Calculated properties

| formula | system | method | remark | result |
|---|---|---|---|---|
| SiO2 (amorphous) | reaction Si-O + NH3 → Si-NH2 + H-O of one molecule with one Si-O bond, at one 1.63 Å bond picked as typical, with the attacked Si bonded to 4 O, and the leaving O to 2 Si at an angle of 126° to the bond | transition-state theory on r2SCAN+rVV10 | not checked against measurements; a learned potential made the glass; other bonds change too; includes the molecule's move from another atom, where it may react more easily; no tunnelling or back reaction | pre-exponential factor including the ZPE term at 25 °C (log10 of the value in s⁻¹) 14.8; log10(k/s⁻¹) at 400 °C, with the molecule already next to the bond -1.3; pre-exponential factor including the ZPE term at 400 °C (log10 of the value in s⁻¹) 13.9; log10(k/s⁻¹) at 900 °C, with the molecule already next to the bond 4.9; pre-exponential factor including the ZPE term at 900 °C (log10 of the value in s⁻¹) 13.6 |
| fluorinated silicate glass (SiOF) containing 7 at.% F (Si36F8O68 cell) | reaction Si-F + HBr → Si-Br + HF of one molecule with one Si-F bond, at one 1.58 Å bond picked for a low product, with the attacked Si bonded to 1 F and 3 O, and the leaving F to 1 Si | transition-state theory on r2SCAN+rVV10 | not checked against measurements; the glass is a bond-switching model; no tunnelling or back reaction | pre-exponential factor including the ZPE term at 900 °C (log10 of the value in s⁻¹) 11.7 |
| P-doped amorphous SiO2 (PSG) with eight Si atoms for every P atom (simulation cell Si32P4O74) | reaction Si-O + H2O → Si-OH + H-O of one molecule with one Si-O bond, at one 1.6 Å bond picked as typical, with the attacked Si bonded to 4 O, and the leaving O to 2 Si at an angle of 161° to the bond | transition-state theory on r2SCAN+rVV10 | not checked against measurements; the glass is a bond-switching model; no tunnelling or back reaction | pre-exponential factor including the ZPE term at 25 °C (log10 of the value in s⁻¹) 10.9; log10(k/s⁻¹) at 400 °C, with the molecule already next to the bond -2.7; lg r at 400 °C (reaction frequency r per bond in s⁻¹, gas uptake equilibrated at 1 bar) -5.9; pre-exponential factor including the ZPE term at 400 °C (log10 of the value in s⁻¹) 10.7; log10(k/s⁻¹) at 900 °C, with the molecule already next to the bond 2.9; lg r at 900 °C (reaction frequency r per bond in s⁻¹, gas uptake equilibrated at 1 bar) -1.2 |
| methyl-terminated OSG (SiCOH) with Me/Si ≈ 0.67 (Si27C18O45H54 cell) | reaction Si-CH3 + H2S → Si-SH + CH4 of one molecule with one Si-CH3 bond, at one 1.84 Å bond picked as typical, with the attacked Si bonded to 3 O and 1 C, and the leaving C to 3 H and 1 Si at angles of 111°, 111° and 111° to the bond | transition-state theory on r2SCAN+rVV10 | not checked against measurements; the glass is a bond-switching model; no tunnelling or back reaction | pre-exponential factor including the ZPE term at 25 °C (log10 of the value in s⁻¹) 13.5; log10(k/s⁻¹) at 400 °C, with the molecule already next to the bond -4.8; lg r at 400 °C (reaction frequency r per bond in s⁻¹, gas uptake equilibrated at 1 bar) -11.9; pre-exponential factor including the ZPE term at 400 °C (log10 of the value in s⁻¹) 12.8; log10(k/s⁻¹) at 900 °C, with the molecule already next to the bond 2.5; lg r at 900 °C (reaction frequency r per bond in s⁻¹, gas uptake equilibrated at 1 bar) -4.4 |
| Si4O5N2 (amorphous) | reaction Si-O + HF → Si-F + H-O of one molecule with one Si-O bond, at one 1.64 Å bond picked for a low transition state, with the attacked Si bonded to 3 O and 1 N, and the leaving O to 2 Si at an angle of 94° to the bond | transition-state theory on r2SCAN+rVV10 | not checked against measurements; a learned potential made the glass; no tunnelling or back reaction | pre-exponential factor including the ZPE term at 25 °C (log10 of the value in s⁻¹) 13.5; log10(k/s⁻¹) at 400 °C, with the molecule already next to the bond 7.9; lg r at 400 °C (reaction frequency r per bond in s⁻¹, gas uptake equilibrated at 1 bar) 4.9; pre-exponential factor including the ZPE term at 400 °C (log10 of the value in s⁻¹) 12.7; log10(k/s⁻¹) at 900 °C, with the molecule already next to the bond 9.7; lg r at 900 °C (reaction frequency r per bond in s⁻¹, gas uptake equilibrated at 1 bar) 5.3 |
| organosilicate glass (SiCOH) with 25% of its bridges as Si-CH2-Si (Si32C16O48H32 model) | reaction Si-O + HBr → Si-Br + H-O of one molecule with one Si-O bond, at one 1.62 Å bond picked as typical, with the attacked Si bonded to 4 O, and the leaving O to 2 Si at an angle of 144° to the bond | transition-state theory on r2SCAN+rVV10 | not checked against measurements; the glass is a bond-switching model; the attacked bond doesn't fully break; no tunnelling or back reaction | pre-exponential factor including the ZPE term at 900 °C (log10 of the value in s⁻¹) 12.1 |
| hydrogenated amorphous silicon carbonitride (SiCN:H) with 39% H (modelled as Si36N22C28H54) | reaction Si-H + H2O → Si-OH + H2 of one molecule with one Si-H bond, at one 1.48 Å bond picked for a low product, with the attacked Si bonded to 2 H, 1 N and 1 C, and the leaving H to 1 Si | transition-state theory on r2SCAN+rVV10 | not checked against measurements; the glass is a bond-switching model; no tunnelling or back reaction | pre-exponential factor including the ZPE term at 900 °C (log10 of the value in s⁻¹) 11.1 |
| InGaZnO4 (amorphous) | reaction Zn-O + H2O → Zn-OH + H-O of one molecule with one Zn-O bond, at one 2.05 Å bond picked for a low transition state, with the attacked Zn bonded to 4 O, and the leaving O to 2 Ga and 2 Zn at angles of 99°, 113° and 126° to the bond | transition-state theory on r2SCAN+rVV10 | not checked against measurements; a learned potential made the glass; other bonds change too; rough, as the saddle's unstable mode wasn't resolved; no tunnelling or back reaction | pre-exponential factor including the ZPE term at 25 °C (log10 of the value in s⁻¹) 13.1; pre-exponential factor including the ZPE term at 400 °C (log10 of the value in s⁻¹) 13.1; pre-exponential factor including the ZPE term at 900 °C (log10 of the value in s⁻¹) 13.1 |
| GeO2 (amorphous) | reaction Ge-O + HF → Ge-F + H-O of one molecule with one Ge-O bond, at one 1.76 Å bond picked for a low transition state, with the attacked Ge bonded to 4 O, and the leaving O to 2 Ge at an angle of 110° to the bond | transition-state theory on r2SCAN+rVV10 | not checked against measurements; a learned potential made the glass; other bonds change too; the attacked bond doesn't fully break; no tunnelling or back reaction | pre-exponential factor including the ZPE term at 900 °C (log10 of the value in s⁻¹) 13.3 |
| hydrogenated amorphous silicon carbide (SiC:H) with 42% H (modelled as Si40C44H60) | reaction Si-Si + HCl → Si-Cl + H-Si of one molecule with one Si-Si bond, at one 2.4 Å bond picked for a low transition state, with the attacked Si bonded to 3 C and 1 Si, and the leaving Si to 3 C and 1 Si at angles of 96°, 101° and 118° to the bond | transition-state theory on r2SCAN+rVV10 | not checked against measurements; the glass is a bond-switching model; no tunnelling or back reaction | pre-exponential factor including the ZPE term at 900 °C (log10 of the value in s⁻¹) 12.6 |
| amorphous silicon oxycarbide with 9% C and no H (modelled as Si42C10O64) | reaction Si-O + HF → Si-F + H-O of one molecule with one Si-O bond, at one 1.61 Å bond picked as typical, with the attacked Si bonded to 4 O, and the leaving O to 2 Si at an angle of 122° to the bond | transition-state theory on r2SCAN+rVV10 | not checked against measurements; the glass is a bond-switching model; the attacked bond doesn't fully break; no tunnelling or back reaction | pre-exponential factor including the ZPE term at 25 °C (log10 of the value in s⁻¹) 13.4; log10(k/s⁻¹) at 400 °C, with the molecule already next to the bond 3.6; lg r at 400 °C (reaction frequency r per bond in s⁻¹, gas uptake equilibrated at 1 bar) 0.1; pre-exponential factor including the ZPE term at 400 °C (log10 of the value in s⁻¹) 12.5; log10(k/s⁻¹) at 900 °C, with the molecule already next to the bond 7.1; lg r at 900 °C (reaction frequency r per bond in s⁻¹, gas uptake equilibrated at 1 bar) 2.5 |
| organosilicate glass (SiCOH) with one methyl group to three Si (modelled as Si30C10O55H30) | reaction Si-CH3 + H2O → Si-OH + CH4 of one molecule with one Si-CH3 bond, at one 1.83 Å bond picked as typical, with the attacked Si bonded to O at 1.61, O at 1.63, O at 1.65 and C at 1.83 Å, and the leaving C to 3 H and 1 Si at angles of 110°, 111° and 112° to the bond | transition-state theory on r2SCAN+rVV10 | not checked against measurements; the glass is a bond-switching model; no tunnelling or back reaction | pre-exponential factor including the ZPE term at 900 °C (log10 of the value in s⁻¹) 11.3 |
| amorphous Si2N2O | reaction Si-N + NH3 → Si-NH2 + H-N of one molecule with one Si-N bond, at one 1.87 Å bond picked for a low product, with the attacked Si bonded to 1 O and 3 N, and the leaving N to 3 Si at angles of 89° and 153° to the bond | transition-state theory on r2SCAN+rVV10 | not checked against measurements; a learned potential made the glass; the highest of 2 saddles; no tunnelling or back reaction | pre-exponential factor including the ZPE term at 25 °C (log10 of the value in s⁻¹) 14.3; log10(k/s⁻¹) at 400 °C, with the molecule already next to the bond 5.7; lg r at 400 °C (reaction frequency r per bond in s⁻¹, gas uptake equilibrated at 1 bar) 0.1; pre-exponential factor including the ZPE term at 400 °C (log10 of the value in s⁻¹) 13.3; log10(k/s⁻¹) at 900 °C, with the molecule already next to the bond 8.6; lg r at 900 °C (reaction frequency r per bond in s⁻¹, gas uptake equilibrated at 1 bar) 2.0 |
| Al3O3N (amorphous) | reaction Al-N + H2O → Al-OH + H-N of one molecule with one Al-N bond, at one 1.78 Å bond picked as typical, with the attacked Al bonded to 2 O and 2 N, and the leaving N to 4 Al at angles of 94°, 110° and 116° to the bond | transition-state theory on r2SCAN+rVV10 | not checked against measurements; a learned potential made the glass; other bonds change too; rough, as the saddle's unstable mode wasn't resolved; the attacked bond doesn't fully break; a higher saddle may lie on the way; no tunnelling or back reaction | pre-exponential factor including the ZPE term at 25 °C (log10 of the value in s⁻¹) 12.8; pre-exponential factor including the ZPE term at 400 °C (log10 of the value in s⁻¹) 13.0; pre-exponential factor including the ZPE term at 900 °C (log10 of the value in s⁻¹) 13.2 |
| SiOCN (amorphous, 11 at% H, model formula Si40O40N18C10H14) | reaction Si-N + H2 → Si-H + H-N of one molecule with one Si-N bond, at one 1.74 Å bond picked for a low transition state, with the attacked Si bonded to 1 O, 1 N and 2 C, and the leaving N to 1 H and 2 Si at angles of 113° and 121° to the bond | transition-state theory on r2SCAN+rVV10 | not checked against measurements; the glass is a bond-switching model; the highest of 2 saddles; no tunnelling or back reaction | pre-exponential factor including the ZPE term at 900 °C (log10 of the value in s⁻¹) 9.2 |
| Si3N4 (amorphous) | reaction Si-N + H2 → Si-H + H-N of one molecule with one Si-N bond, at one 1.75 Å bond picked as typical, with the attacked Si bonded to 4 N, and the leaving N to 3 Si at angles of 113° and 123° to the bond | transition-state theory on r2SCAN+rVV10 | not checked against measurements; a learned potential made the glass; the attacked bond doesn't fully break; no tunnelling or back reaction | pre-exponential factor including the ZPE term at 900 °C (log10 of the value in s⁻¹) 12.8 |
| As2Se3 (amorphous) | reaction As-As + H2O → As-OH + H-As of one molecule with one As-As bond, at one 2.57 Å bond picked as typical, with the attacked As bonded to 2 Se and 1 As, and the leaving As to 2 Se and 1 As at angles of 96° and 97° to the bond | transition-state theory on r2SCAN+rVV10 | not checked against measurements; a learned potential made the glass; the highest of 2 saddles; a higher saddle may lie on the way; no tunnelling or back reaction | pre-exponential factor including the ZPE term at 900 °C (log10 of the value in s⁻¹) 12.6 |
| BSG (Si30B8O72, B:Si = 4:15) | reaction B-O + NH3 → B-NH2 + H-O of one molecule with one B-O bond, at one 1.37 Å bond picked for a low transition state, with the attacked B bonded to 3 O, and the leaving O to 1 B and 1 Si at an angle of 124° to the bond | transition-state theory on r2SCAN+rVV10 | not checked against measurements; the glass is a bond-switching model; no tunnelling or back reaction | pre-exponential factor including the ZPE term at 25 °C (log10 of the value in s⁻¹) 14.8; log10(k/s⁻¹) at 400 °C, with the molecule already next to the bond 3.7; lg r at 400 °C (reaction frequency r per bond in s⁻¹, gas uptake equilibrated at 1 bar) 2.4; pre-exponential factor including the ZPE term at 400 °C (log10 of the value in s⁻¹) 13.7; log10(k/s⁻¹) at 900 °C, with the molecule already next to the bond 7.7; lg r at 900 °C (reaction frequency r per bond in s⁻¹, gas uptake equilibrated at 1 bar) 3.5 |
| borophosphosilicate glass with three B and two P to 14 Si (modelled as Si28B6P4O75) | reaction Si-O + H2 → Si-H + H-O of one molecule with one Si-O bond, at one 1.62 Å bond picked as typical, with the attacked Si bonded to 4 O, and the leaving O to 2 Si at an angle of 136° to the bond | transition-state theory on r2SCAN+rVV10 | not checked against measurements; the glass is a bond-switching model; no tunnelling or back reaction | pre-exponential factor including the ZPE term at 25 °C (log10 of the value in s⁻¹) 11.8; log10(k/s⁻¹) at 400 °C, with the molecule already next to the bond -6.0; lg r at 400 °C (reaction frequency r per bond in s⁻¹, gas uptake equilibrated at 1 bar) -12.9; pre-exponential factor including the ZPE term at 400 °C (log10 of the value in s⁻¹) 11.6; log10(k/s⁻¹) at 900 °C, with the molecule already next to the bond 1.3; lg r at 900 °C (reaction frequency r per bond in s⁻¹, gas uptake equilibrated at 1 bar) -4.6 |
| amorphous SiN:H network in which H makes up 20% of the atoms (Si44N62H26 cell) | reaction Si-H + NH3 → Si-NH2 + H2 of one molecule with one Si-H bond, at one 1.49 Å bond picked for a low product, with the attacked Si bonded to 1 H and 3 N, and the leaving H to 1 Si | transition-state theory on r2SCAN+rVV10 | not checked against measurements; the glass is a bond-switching model; no tunnelling or back reaction | pre-exponential factor including the ZPE term at 900 °C (log10 of the value in s⁻¹) 11.1 |
| amorphous SiO2 with one OH group to six Si (modelled as Si36O75H6) | reaction Si-O + H2O → Si-OH + H-O of one molecule with one Si-O bond, at one 1.64 Å bond picked for a low transition state, with the attacked Si bonded to 4 O, and the leaving O to 2 Si at an angle of 120° to the bond | transition-state theory on r2SCAN+rVV10 | not checked against measurements; the glass is a bond-switching model; no tunnelling or back reaction | pre-exponential factor including the ZPE term at 25 °C (log10 of the value in s⁻¹) 13.4; log10(k/s⁻¹) at 400 °C, with the molecule already next to the bond 5.7; lg r at 400 °C (reaction frequency r per bond in s⁻¹, gas uptake equilibrated at 1 bar) 2.7; pre-exponential factor including the ZPE term at 400 °C (log10 of the value in s⁻¹) 12.4; log10(k/s⁻¹) at 900 °C, with the molecule already next to the bond 8.2; lg r at 900 °C (reaction frequency r per bond in s⁻¹, gas uptake equilibrated at 1 bar) 3.8 |
| hydrogenated amorphous silicon carbonitride (a-SiCN:H, 21 at.% H, Si46N32C26H28 cell) | reaction Si-N + H2O → Si-OH + H-N of one molecule with one Si-N bond, at one 1.81 Å bond picked as typical, with the attacked Si bonded to 3 N and 1 C, and the leaving N to 3 Si at angles of 113° and 121° to the bond | transition-state theory on r2SCAN+rVV10 | not checked against measurements; the glass is a bond-switching model; other bonds change too; the highest of 2 saddles; rough, as the saddle's unstable mode wasn't resolved; no tunnelling or back reaction | pre-exponential factor including the ZPE term at 25 °C (log10 of the value in s⁻¹) 12.5; pre-exponential factor including the ZPE term at 400 °C (log10 of the value in s⁻¹) 12.5; pre-exponential factor including the ZPE term at 900 °C (log10 of the value in s⁻¹) 12.6 |
| Zn2SiO4 (amorphous) | reaction Si-O + HF → Si-F + H-O of one molecule with one Si-O bond, at one 1.65 Å bond picked as typical, with the attacked Si bonded to 4 O, and the leaving O to 1 Si and 2 Zn at angles of 117° and 134° to the bond | transition-state theory on r2SCAN+rVV10 | not checked against measurements; a learned potential made the glass; other bonds change too; the highest of 3 saddles; includes the molecule's move from another atom, where it may react more easily; no tunnelling or back reaction | pre-exponential factor including the ZPE term at 25 °C (log10 of the value in s⁻¹) 11.7; pre-exponential factor including the ZPE term at 400 °C (log10 of the value in s⁻¹) 12.3; pre-exponential factor including the ZPE term at 900 °C (log10 of the value in s⁻¹) 12.6 |
| In2O3 (amorphous) | reaction In-O + H2O → In-OH + H-O of one molecule with one In-O bond, at one 2.07 Å bond picked for a low transition state and for a low product, with the attacked In bonded to 5 O, and the leaving O to 3 In at angles of 90° and 143° to the bond | transition-state theory on r2SCAN+rVV10 | not checked against measurements; a learned potential made the glass; other bonds change too; includes the molecule's move from another atom, where it may react more easily; rough, as the saddle's unstable mode wasn't resolved; the attacked bond doesn't fully break; a higher saddle may lie on the way; no tunnelling or back reaction | pre-exponential factor including the ZPE term at 25 °C (log10 of the value in s⁻¹) 13.0; pre-exponential factor including the ZPE term at 400 °C (log10 of the value in s⁻¹) 12.9; pre-exponential factor including the ZPE term at 900 °C (log10 of the value in s⁻¹) 12.9 |
| hydrogenated amorphous silicon (a-Si:H) containing 10% hydrogen (H12Si108 supercell) | reaction Si-H + H2 → Si-H + H2 of one molecule with one Si-H bond, at one 1.5 Å bond picked for a low product, with the attacked Si bonded to 1 H and 3 Si, and the leaving H to 1 Si | transition-state theory on r2SCAN+rVV10 | not checked against measurements; a learned potential made the glass; other bonds change too; no tunnelling or back reaction | pre-exponential factor including the ZPE term at 25 °C (log10 of the value in s⁻¹) 10.9; log10(k/s⁻¹) at 400 °C, with the molecule already next to the bond -9.0; pre-exponential factor including the ZPE term at 400 °C (log10 of the value in s⁻¹) 10.2; log10(k/s⁻¹) at 900 °C, with the molecule already next to the bond -1.1; pre-exponential factor including the ZPE term at 900 °C (log10 of the value in s⁻¹) 9.9 |
| amorphous HfSiO4 | reaction Hf-O + NH3 → Hf-NH2 + H-O of one molecule with one Hf-O bond, at one 2.07 Å bond picked as typical, with the attacked Hf bonded to 6 O, and the leaving O to 1 Si and 2 Hf at angles of 100° and 141° to the bond | transition-state theory on r2SCAN+rVV10 | not checked against measurements; a learned potential made the glass; the attacked bond doesn't fully break; no tunnelling or back reaction | pre-exponential factor including the ZPE term at 25 °C (log10 of the value in s⁻¹) 15.0; pre-exponential factor including the ZPE term at 400 °C (log10 of the value in s⁻¹) 13.8; pre-exponential factor including the ZPE term at 900 °C (log10 of the value in s⁻¹) 13.5 |
| Si44O66 model of amorphous SiOₓ with x = 1.5 | reaction Si-Si + HF → Si-F + H-Si of one molecule with one Si-Si bond, at one 2.37 Å bond picked for a low product, with the attacked Si bonded to 3 O and 1 Si, and the leaving Si to 2 O and 2 Si at angles of 99°, 109° and 117° to the bond | transition-state theory on r2SCAN+rVV10 | not checked against measurements; the glass is a bond-switching model; other bonds change too; no tunnelling or back reaction | pre-exponential factor including the ZPE term at 900 °C (log10 of the value in s⁻¹) 13.3 |
| amorphous Al2O3 | reaction Al-O + H2 → Al-H + H-O of one molecule with one Al-O bond, at one 1.83 Å bond picked for a low transition state and for a low product, with the attacked Al bonded to 5 O, and the leaving O to 3 Al at angles of 118° and 148° to the bond | transition-state theory on r2SCAN+rVV10 | not checked against measurements; a learned potential made the glass; other bonds change too; no tunnelling or back reaction | pre-exponential factor including the ZPE term at 25 °C (log10 of the value in s⁻¹) 12.8; pre-exponential factor including the ZPE term at 400 °C (log10 of the value in s⁻¹) 12.6; pre-exponential factor including the ZPE term at 900 °C (log10 of the value in s⁻¹) 12.4 |
| Hf2Si2O5N2 (amorphous) | reaction Si-O + H2O → Si-OH + H-O of one molecule with one Si-O bond, at one 1.62 Å bond picked for a low transition state and for a low product, with the attacked Si bonded to 3 O and 1 N, and the leaving O to 2 Si at an angle of 132° to the bond | transition-state theory on r2SCAN+rVV10 | not checked against measurements; a learned potential made the glass; other bonds change too; includes the molecule's move from another atom, where it may react more easily; rough, as the saddle's unstable mode wasn't resolved; no tunnelling or back reaction | pre-exponential factor including the ZPE term at 25 °C (log10 of the value in s⁻¹) 13.3; pre-exponential factor including the ZPE term at 400 °C (log10 of the value in s⁻¹) 13.1; pre-exponential factor including the ZPE term at 900 °C (log10 of the value in s⁻¹) 13.0 |